DFT results

formula & space group & method & result \\
\hline
rhombohedral Cu$_3$Te$_3$Y & R$\bar{3}$, No. 148 & DFT (r2SCAN) & electron effective mass m* 0.72 m_0 \\
orthorhombic BiCaCrO$_5$ & Pbca, No. 61 & r²SCAN+U & magnitude of e²qQ/h at the Bi site 617 MHz; highest nuclear quadrupole resonance frequency of bismuth 102 MHz; V$_{zz}$(Cr) 7.36 ×10²¹ V/m²; Cr quadrupolar asymmetry parameter η$_Q$ 0.76; magnitude of e²qQ/h at the Cr site 26.7 MHz; highest nuclear quadrupole resonance frequency of chromium 14.6 MHz \\
rhombohedral Al$_2$La$_2$Mg$_{15}$ & R$\bar{3}$m, No. 166 & DFT (r2SCAN) & heat of formation -0.1 eV atom⁻¹ \\
orthorhombic Au$_4$Ca$_3$Ga$_4$ & Immm, No. 71 & DFT (r2SCAN) & energy width ΔE of the hyperbolic window 0.00 eV; mean imaginary part of the interband dielectric function from 800 to 2500 nm 42 \\
β-dirubidium carbonate & - & r²SCAN shifted to the HSE06 gap & refractive index extrapolated to infinite wavelength 1.53; ion-clamped dielectric constant 2.35; real refractive index (589 nm) 1.55; optical anisotropy Δn in the long-wavelength limit 0.082; birefringence value (Δn) at λ = 589 nm 0.087; Abbe number V$_d$ 65 \\
monoclinic Br$_6$In$_5$Na & C2/m, No. 12 & r²SCAN+rVV10 & ⟨q$_{Bader}$⟩(Na) 0.87 e; ⟨q$_{Bader}$⟩(In) 0.69 e; ⟨q$_{Bader}$⟩(Br) -0.72 e \\
AgPtO2 & P2/m & DFT (r2SCAN) & elastic stiffness C46 -16.9 GPa \\
rhombohedral HfMnZn$_{17}$ & R3m, No. 160 & DFT (r2SCAN) & V$_{zz}$(Hf) 4.61 ×10²¹ V/m²; Hf quadrupolar asymmetry parameter η$_Q$ 0.00; magnitude of e²qQ/h at the Hf site 376 MHz; highest nuclear quadrupole resonance frequency of hafnium 80.6 MHz; V$_{zz}$(Mn) 2.86 ×10²¹ V/m²; Mn quadrupolar asymmetry parameter η$_Q$ 0.00 \\
Au13Ge2 & P-1 & DFT (r2SCAN) & Au–Ge nearest-neighbor distance 2.53 Å; distance between nearest gold atoms 2.78 Å \\
orthorhombic Rh$_6$Ti$_5$V & Immm, No. 71 & DFT (r2SCAN) & d ln M/d ln V 2.46; bulk modulus B 204 GPa \\
orthorhombic AgBaNdS$_3$ & Cmcm, No. 63 & r²SCAN+rVV10 shifted to the HSE06 gap & refractive index n along [100] at λ = 589 nm 2.63; n$_b$(589 nm) 2.54; real part of the refractive index for E ∥ c at 589 nm 2.58 \\
orthorhombic As$_2$Sr$_2$Zn & Ibam, No. 72 & r²SCAN+rVV10 & bulk-to-shear modulus ratio 1.76; v$_l$ 4.28 km/s; shear wave velocity 2.43 km/s; average speed of sound 2.70 km/s; θ$_D$ 270 K; κ$_{min}$ 0.57 W/m·K \\
tetragonal InMgSr & P4/nmm, No. 129 & DFT (r2SCAN) & ħω_p 3.78 eV; rms band velocity at the Fermi level 5.56 ×10⁵ m/s; λ × ρ$_0$ 20.1 ×10⁻¹⁶ Ω m²; min. plasma freq. 1.88 eV; Drude plasma energy (maximum over directions) 4.44 eV; product of resistivity and electron mean free path along the most favourable axis 14.7 ×10⁻¹⁶ Ω m² \\
orthorhombic NbNiPd & Pmmn, No. 59 & DFT (r2SCAN) & lightness in the CIE L*a*b* color space 79; a* coordinate in CIELAB color space 1; CIE 1976 b* coordinate 0.00; C* (CIELAB color) 1 \\
tetragonal Co$_5$Ir$_4$ & I4/mmm, No. 139 & DFT (r2SCAN) & reflectivity for light of wavelength 450 nm 66 %; reflectivity for light of wavelength 550 nm 69 %; reflectivity for light of wavelength 633 nm 72 %; reflectivity for light of wavelength 650 nm 72 % \\
monoclinic BrCl$_4$NSc$_4$ & C2/m, No. 12 & DFT (r2SCAN) & solar energy absorption of an opaque layer 62 %; visible light transmittance of a 10 nm film 51 %; energy width ΔE of the hyperbolic window 0.47 eV; mean imaginary part of the interband dielectric function from 800 to 2500 nm 7.0 \\
CuAuGa2 & Imm2 & DFT (r2SCAN) & PDOS(E$_F$) of copper 3d orbitals per eV per atom of Cu 0.088; PDOS(E$_F$) of gold 5d orbitals per eV per atom of Au 0.075; PDOS(E$_F$) of gallium 4s orbitals per eV per atom of Ga 0.085; PDOS(E$_F$) of gallium 4p orbitals per eV per atom of Ga 0.27 \\
monoclinic CuPd$_8$Pt$_2$ & C2/m, No. 12 & DFT (r2SCAN) & ⟨q$_{Bader}$⟩(Pd) 0.00 e; ⟨q$_{Bader}$⟩(Pt) -0.17 e; ⟨q$_{Bader}$⟩(Cu) 0.30 e \\
orthorhombic BGeLaRh$_3$ & Cmcm, No. 63 & DFT (r2SCAN) & volume 17 Å³/atom \\
hexagonal Cu$_8$Sn$_4$Sr$_3$ & P6$_3$mc, No. 186 & DFT (r2SCAN) & mean atoms-in-molecules (AIM) basin volume for Sr 19.2 Å^3; mean atoms-in-molecules (AIM) basin volume for Cu 15.8 Å^3; mean atoms-in-molecules (AIM) basin volume for Sn 27.6 Å^3 \\
triclinic CuFO$_3$Ru & P$\bar{1}$, No. 2 & DFT (r2SCAN) & hull distance 83 meV atom⁻¹; cohesive energy 4.39 eV atom⁻¹; ρ$_{calc}$ 5.60 g/cm³ \\
orthorhombic MoNd$_2$O$_{12}$Te$_3$ & Pnma, No. 62 & r²SCAN+rVV10 & hole effective mass along [010] 1.6 m_0; hole effective mass along the c axis 7.3 m_0; hole effective mass along the a axis 37 m_0 \\
rhombohedral Au$_3$BiMg$_4$ & R$\bar{3}$m, No. 166 & DFT (r2SCAN) & ħω_p 6.13 eV; rms band velocity at the Fermi level 10.4 ×10⁵ m/s; λ × ρ$_0$ 14.1 ×10⁻¹⁶ Ω m²; min. plasma freq. 6.09 eV; Drude plasma energy (maximum over directions) 6.22 eV; product of resistivity and electron mean free path along the most favourable axis 13.5 ×10⁻¹⁶ Ω m² \\
Y5Te & P4/mmm & DFT (r2SCAN) & heat of formation -0.4 eV atom⁻¹ \\